{"compound": "SiPN3", "space_group": "Cc", "method": "r2SCAN+rVV10", "formation enthalpy [eV/atom]": -0.87}
{"compound": "La₂Co₂O₃S₂", "space_group": "I4/mmm", "method": "r2SCAN", "formation enthalpy [eV/atom]": -2.24}
{"compound": "Cs₃OCl", "space_group": "P6₃/mmc", "method": "r2SCAN", "formation enthalpy [eV/atom]": -1.58}
{"compound": "BaPd₃P₂", "space_group": "C2/m", "method": "r2SCAN", "formation enthalpy [eV/atom]": -0.78}